First-principles data

| Formula | Symmetry | System | Functional | Remark | Result | measured |
|---|---|---|---|---|---|---|
| YRu2GeP | I4mm | V_Ru^×, 25-atom supercell | HSE12 | - | density of states N(E) averaged over approximately EF ± 0.4 eV 0.290 states/eV per atom | - |
| GaAlBAs3 | Imm2 | (010) surface plane, 11.3-Å-thick slab | HSE06 | - | IP 5.07 eV | - |
| TaVMo8Si6 | C2 | Vac_Si^× (next to 8 Mo and 2 Si), 32-atom supercell | r²SCAN | - | density of states N(E) averaged over approximately EF ± 0.4 eV 0.628 states/eV per atom | - |
| ZrPdIn2 | Cmcm | (001) surface plane, 10.4-Å-thick slab | r²SCAN+rVV10 | - | surface energy 1.72 J m-2 | - |
| CaAlSiH | P3m1 | (11-20) surface plane, 4.1-Å-thick slab | r²SCAN+rVV10 | - | surface energy 1.11 J m-2 | - |
| Rb2NaAs | P6_3/mmc | - | WC | doubtful: it includes the strain energy of another functional's geometry | heat of formation -0.33 eV per atom | - |
| Hf3Zr3CoAl2 | P-62m | - | r²SCAN | - | heat of formation -0.32 eV per atom | - |
| HfI3 | P-31m | - | r²SCAN+D3(BJ) | - | lattice parameter a 7.333 Å; c-axis length 6.430 Å | - |
| Mg2Cd2HgTe5 | Imm2 | - | PBEsol | - | wavenumber of the lowest-lying optical phonon at the Brillouin zone centre (negative if imaginary) 22.55 1/cm | - |
| CuMnBiSe3 | P21/m | (001) surface, 16.5 Å film | PBEsol | not the ground state | largest on-site spin moment 4.223 Bohr magnetons | - |
| AgMnO4 | P21/c | (010) surface, 12.5 Å film | HSE06 | - | IP 7.38 eV | - |
| Ni5Pt4 | I4/mmm | - | PET-OMat-S (machine-learned potential) | - | heat of formation -0.07 eV per atom | - |
| Hg3Zn5S6Se2 | P3m1 | V_Zn^× (site 4 of 5), 48-atom cell, chemical potentials of the pure elements | PBEsol | - | energy of formation 2.82 eV | - |
| TiMoAl4 | - | (001)-cut slab, ~12 Å thick ({001} of the parent tetragonal lattice) | r²SCAN | - | density of states N(E) averaged over approximately EF ± 0.2 eV 0.461 states/eV per atom; DOS spin polarization near EF 11.13 %; largest on-site spin moment 0.436 Bohr magnetons | - |
| SrLaPt2As2 | P-3m1 | (11-20) surface plane, 6.4-Å-thick slab | AM05 | doubtful: it includes the strain energy of another functional's geometry | surface energy 1.19 J m-2 | - |
| Sr2RuPt3Ge4 | P-4m2 | V_Pt^× (5-fold site), 30-atom supercell | HSE06 | - | density of states N(E) averaged over approximately EF ± 0.4 eV 0.314 states/eV per atom | - |
| Ti3W4 | R-3m | (0001) surface plane, 6.3-Å-thick slab | PET-OMAD-S (machine-learned potential) | - | surface energy 3.30 J m-2 | - |
| Ti3Fe5RuSiGe2 | Cm | - | HSE06 | - | heat of formation -0.30 eV per atom | - |
| Y2PdGe2 | P4/mbm | Pd_Ge^×, 30-atom cell, chemical potentials of the pure elements | r²SCAN | - | energy of formation 0.44 eV | - |
| FePd2Au | P4/mmm | - | HSE06 | - | calculated band gap 0.00 eV | - |
| Ca4Sn2N | - | (001) film, about 7 Å thick (on the ordered crystal's own axes) | PBEsol | - | lattice parameter a 4.831 Å; ⟨dNN⟩ 2.604 Å; distance between the outermost atomic planes 4.669 Å | - |
| Fe3Co2Ni | P3m1 | - | PET-OMat-S (machine-learned potential) | not the ground state | Voigt–Reuss–Hill shear modulus 67.97 GPa; E_VRH 174.3 GPa; second-order elastic constant C11 264.1 GPa; second-order elastic constant C12 88.87 GPa; second-order elastic constant C13 45.97 GPa; second-order elastic constant C33 310.2 GPa | - |
| Mo2SiGe3 | Cm | (010) surface plane, 4.9-Å-thick slab | r²SCAN | - | ⟨dNN⟩ 2.495 Å; vertical distance between the film's topmost and bottommost nuclei 3.701 Å; shortest nearest-neighbor distance 2.329 Å | - |
| MgCu2O4 | I4_1/amd | F_i^×, 28-atom supercell | r²SCAN | - | maximum change in position of a host atom 0.758 Å | - |
| YTi2Co2 | I4/mmm | - | r²SCAN | - | average volume per atom 16.7 Å³ per atom | - |
| B3PAsSb | Cm | (010) surface plane, 6.8-Å-thick slab | MACE-MPA-0 (machine-learned potential) | - | surface energy 0.84 J m-2 | - |
| Pd2InGa | P63/mmc | (11-20) surface, 8.3 Å film | PET-OMAD-S (machine-learned potential) | - | surface energy 1.20 J m-2 | - |
| Mg6LaSc | P4/mmm | neutral Sc-on-Mg antisite (next to 2 La, 10 Mg and 2 Sc), 32-atom cell, from the pure elements | r²SCAN | - | energy of formation 0.55 eV | - |
| TlSbSe2 | P1 | Sb_Se^× (site 1 of 4), 32-atom supercell | HSE06 | - | calculated widest DOS gap near the Fermi level EF 0.490 eV; calculated energy gap between occupied and unoccupied states 0.000 eV | undoped TlSbSe2 (monoclinic, P21): band gap = 0.82 eV (single crystal) |
| Sr5N2S2 | C2/m | (110) surface plane, 13.4-Å-thick slab | HSE06 | - | calculated Eg^dir 1.581 eV | - |
| HfZrIrW3 | R3m | - | r²SCAN+D3(BJ) | - | density of states N(E) averaged over approximately EF ± 0.4 eV 0.724 states/eV per atom | - |
| SnPtS2Te2 | Pm | Te_i^×, 24-atom cell, chemical potentials of the pure elements | optB86b-vdW | doubtful: it includes the strain energy of another functional's geometry | energy of formation 1.83 eV | - |